Computed values

r2SCAN predicts that monoclinic Sr$_2$Au$_2$TiSe$_5$ in C2/m, no. 12 has a mean distance from the Au site to its 4 nearest neighbours of 2.661 Å.
HSE06 gives Au2CdSiS2Se2 in C2 a mean distance from the Au site to its 4 nearest neighbours of 2.650 Å.